compound & space group & system & method & result \\
\hline
GaAlP2 & P3m1 & -1% uniaxial strain along [0001] & PBEsol & a 3.855 angstrom; lattice parameter c 6.270 angstrom; ρ 3.265 g/cm³; average nearest-neighbor distance 2.355 angstrom; shortest bond length from Ga to its first coordination sphere 2.353 angstrom; distance from Ga to its farthest first-shell neighbor 2.359 angstrom \\
WGeSi & I4mm & - & rSCAN & mean density of states in a window of roughly ±0.2 eV centred on EF 0.106 states/eV per atom \\
PtCu3 & Pmmm & - & LDA & mean atomic volume 11.9 A^3/atom \\
half-Heusler TiCoSb & - & at a pressure of 2 GPa & B3LYP & calculated energy band gap 2.01 eV \\